formula; space group; case; theory; remark; result; lab value
Sn3GeSi2N8; No. 6; -; GGA-PBE; -; mean distance from Si to its 4 nearest neighbours 1.800 Å; -
ScGaAlN3; No. 156; -; GGA-PBE; -; "lattice constant a 3.050 Å; lattice constant c 7.387 Å; density 5.127 g/cm³; mean distance to the nearest neighbour 2.125 Å; shortest distance between two atoms 2.096 Å"; -
stannite-type CZTS; -; -; GGA-PBE; -; "calculated widest gap near the Fermi level 0.307 eV; calculated gap between filled and empty levels 0.039 eV"; -
sinoite (disilicon dinitride oxide); -; (010) face, 5.5 Å thick film; GGA-PBE; doubtful: it includes the strain energy of another functional's geometry; surface energy 2.02 J/m²; -
Y4Sc2In2SN7; No. 44; well-separated dopants; r2SCAN meta-GGA; -; shortest distance between the two S atoms 5.809 Å; -
ZrTa2C3; No. 164; (10-10) face, 11.0 Å thick film; PET-OMat-S (machine-learned potential); -; surface energy 3.34 J/m²; -
ordered Sc0.5Al0.5N; No. 33; -; HSE06 hybrid DFT; -; calculated band gap 4.33 eV; -
ThCoSn; No. 189; Ga_Sn, site fraction 1/9; r2SCAN meta-GGA; -; substitution energy -0.08 eV; -
sodium bismuth sulfide (NaBiS2); No. 166; (11-20) face, 8.1 Å thick film; r2SCAN meta-GGA; -; electron affinity 2.76 eV; -
CoIrCl6; -; Mo_Ir in a sheet, site fraction 1/4; GGA-PBE; -; electron affinity 5.40 eV; -
Cu2InScO4; P-3m1; -; GGA-PBEsol; -; "lattice constant a 3.256 Å; lattice constant c 11.44 Å"; -
LiBiSeTe; No. 31; (100) face, 8.9 Å thick film; r2SCAN meta-GGA; -; ionization potential 5.14 eV; -
SnGe2SiO8; No. 12; neutral V_O (next to 2 Ge and 1 Si), supercell size: 36 atoms, reference: pure elements; MACE-MPA-0 (machine-learned potential); -; formation energy 3.90 eV; -
aluminum nitride (AlN); -; 2D slab; HSE06 hybrid DFT; -; "calculated widest gap near the Fermi level 4.116 eV; calculated gap between filled and empty levels 4.116 eV"; -
HfSi5C4Ge2; No. 25; N_C (site 1 of 4), doped with 12.5% nitrogen; GGA-PBE; doubtful: the cells may differ in a second way, such as a distortion that only some of them made, so their differences needn't come from the stated change; density of states within about 0.4 eV of the Fermi level 0.225 states/eV per atom; -
TiMoN2; P-3m1; (10-10) surface, 9.7 Å film; DFT-LDA; -; density of states within about 0.2 eV of the Fermi level 0.440 states/eV per atom; -
WSeTe; No. 156; Nb_W (site 1 of 4), site fraction 1/12; PBE+D3(BJ); -; substitution energy -1.19 eV; -
rock-salt lanthanum monosulfide; No. 225; -; GGA-PBE; -; "density of states within about 0.4 eV of the Fermi level 0.557 states/eV per atom; Drude plasma energy (mean over directions) 5.677 eV; resistivity times mean free path, ρλ (mean over directions) 11.20 10⁻¹⁶ Ω m²"; -
Ga5AlN6; P31m; (10-10) surface, 9.5 Å film; GGA-PBEsol; -; ionization potential 5.99 eV; -
nickel (Ni); No. 225; (111) face, 5.9 Å thick film; MACE-MPA-0 (machine-learned potential); -; surface energy 2.38 J/m²; Ni (Fm-3m): mean surface energy = 2.28 J/m² (crystal-vapor)
GeCSi6; Pm; -; revPBE; -; density of states within about 0.4 eV of the Fermi level 0.093 states/eV per atom; -
Na2LiSn; No. 194; -; PET-OMat-S (machine-learned potential); -; volume 27.3 Å³ per atom; -
ScInO3; No. 148; neutral V_In, supercell size: 40 atoms, reference: pure elements; AM05; doubtful: it includes the strain energy of another functional's geometry; formation energy 8.59 eV; -
GaSbTe3; -; 2D slab; DFT-LDA; doubtful; work function 4.76 eV; -